Within r2SCAN+rVV10, MoO₂Cl₂ on GaN(101̄0) with every top Ga capped by one NH₂ and every top N capped by one H (molecularly adsorbed at 1.01 per nm²) is found to have an E_def(surface) of 1.02 eV, an adsorbate preparation energy of 1.53 eV, an interaction energy of the deformed adsorbate and surface of -4.29 eV, a nonlocal dispersion contribution to the adsorption energy of -0.44 eV, a change in vibrational zero-point energy (ZPE) due to adsorption of 0.02 eV and a highest harmonic wavenumber of the adsorbate of 997 cm-1.
XeF2 adsorbed on α-cristobalite SiO2(101) with 4.9 F per nm² (coverage 0.61 per nm², intact) was studied in r2SCAN+rVV10, where its E_def(surface) equals 0.03 eV, its adsorbate preparation energy equals 0.01 eV, its interaction energy of the deformed adsorbate and surface equals -0.42 eV, its nonlocal dispersion contribution to the adsorption energy equals -0.16 eV, its change in vibrational zero-point energy (ZPE) due to adsorption equals 0.01 eV and its highest harmonic wavenumber of the adsorbate equals 548 cm-1.